Computed values

crystal; theory; volume expansion caused by the dopant [Å^3]; residual energy E_res after removing the dopant [eV]; unrecovered volume change after removing the dopant (magnitude) [Å^3]
P dopant occupying void site 2, surrounded by 1 Ti, 3 Ge and 3 Si atoms, in the film of amorphous-Ti0.33(Si,Ge)0.67-on-Si0.5Ge0.5 contact sample 4; r2SCAN meta-GGA; 4.55; 0.0016; 0.11